Calculated properties

Formula & System & Method & Remark & in-plane stress along the 4.94 Å cell edge in the bulk crystal at the same strain (tensile positive) [GPa] & Bulk stress σ$_{yy}$ at the same strain (y in-plane and perpendicular to the 4.94 Å cell edge, tension positive) [GPa] & Absolute value of the bulk shear stress τ$_{xy}$ at the film's strain (x along the 4.94 Å lattice vector, z along the film normal) [GPa] & Surface stress component parallel to the 4.94 Å lattice vector (positive = tensile) [N/m] & Tension-positive surface stress at right angles to the cell's 4.94 Å side [N/m] & Unsigned shear surface stress along the cell's 4.94 Å side [N/m] \\
\hline
a free-standing (100) film of 6 cation layers cut from polar orthorhombic (Pca21) HfO2 & polar axis c, at -1.5% biaxial strain, bare & r2SCAN+rVV10 & not checked against measurements & -6.67 & -6.82 & 0.02 & 1.12 & 0.78 & 5.57 \\